amorphous ternary oxide containing indium and gallium in a mole ratio of 2 to 1, In atom (bonded to 6 O; 3.51 Å from the defect) at an O vacancy holding one H (charge +1; as H on metal; the missing O was bonded to 4 In; nearest metals In at 2.0 Å, In at 2.2 Å, In at 2.3 Å, In at 2.6 Å and In at 3.6 Å) / r2SCAN meta-GGA (remark: not checked against measurements; a learned potential made the glass; without the cell's charged background, about 0.2 eV higher per unit of positive charge; with the core hole its sign may differ) / In 1s BE shift (initial state only) vs. mean In BE of the defect-free film: -0.32 eV / In 1s BE shift (initial state only, same atom, defective minus pristine): -0.05 eV